First-principles data

AgBiSn (F-43m, #216), Hg substituting for Ag, 1 in every 8 substituted by TM (remark: doubtful: it includes the strain energy of another functional's geometry) => substitution energy 0.24 eV
Al2CaLaSi2 (P-3m1, #164), Hf substituting for Ca, 1 in every 4 substituted by r2SCAN+D3(BJ) => density of states within about 0.4 eV of the Fermi level 0.337 states/eV per atom
AlLa3O (Pm-3m, #221), N substituting for O, 1 in every 8 substituted by OFR2 => density of states within about 0.4 eV of the Fermi level 0.637 states/eV per atom
Al3As4Ga2Sb (Imm2, #44) by DFT (LDA) (remark: doubtful: it includes the strain energy of another functional's geometry) => formation energy -0.36 eV per atom
Pd5Sn(10-10) surface (R32, #155), film 6.9 angstroms in thickness by hybrid DFT (HSE06) => work function 4.69 eV
O6Os2Sr(10-11) surface (P-31m, #162), film 6.8 angstroms in thickness by vdW-DF3-opt2 => electron affinity 4.07 eV
RhPCl2, Te substituting for P in a sheet, 1 in 9 by DFT (LDA) (remark: doubtful: the moment doesn't fit the electron count, so bands are partly filled on this k-mesh) => net spin moment of the cell 0.501 μB, largest spin moment on one atom 0.068 μB
Ag4F13Ga2Mg2O (Pm, #6), long dopant–dopant distance by PBE0 (remark: doubtful: it includes the strain energy of another functional's geometry) => interaction energy of the pair (negative for attraction) 1.296 eV
beta-GaS (P63/mmc), Al substituting for S, 1 in 16 by hybrid DFT (HSE06) (remark: doubtful: it includes the strain energy of another functional's geometry) => substitution energy 4.51 eV
ScRhNi2B (P4/mmm), neutral Rh vacancy, 30-atom cell by DFT (r2SCAN) => density of states within about 0.4 eV of the Fermi level 0.441 states/eV per atom
Hf2InAl (P4/mmm) by PET-OMAD-S (machine-learned potential) => shear modulus (Hill average) 56.95 GPa, Young's modulus (Hill average) 145.0 GPa, elastic constant C11 180.1 GPa, elastic constant C12 71.70 GPa, elastic constant C13 73.63 GPa, elastic constant C33 162.7 GPa
GaP (P42/mnm, #136) by DFT (r2SCAN) => formation energy -0.43 eV per atom [lab value: GaP (sphalerite, F-43m): formation enthalpy = -0.529 eV/atom (298 K, dissociation pressure)]
O4SiTi (F-43m, #216), Hf substituting for Ti, 25% Hf-doped by TASK => calculated widest gap near the Fermi level 5.195 eV, calculated gap between filled and empty levels 5.195 eV
Ca2PbI6 (P-31m), sheet, 2 layers by HSE06+D3 => mean distance to the nearest neighbour 3.158 Å, height between the outermost atoms 10.70 Å, mean spacing of the layers 7.149 Å
AgCu4Ti3 (Pmm2, #25), neutral Cu vacancy (next to 4 Ag, 6 Cu and 2 Ti), 32-atom simulation cell by v2-sregTM => density of states within about 0.4 eV of the Fermi level 0.841 states/eV per atom
C2Ge5Si9 (Pmm2, #25), neutral Cu at an interstitial site, 32-atom simulation cell by DFT (LDA) => density of states within about 0.4 eV of the Fermi level 0.126 states/eV per atom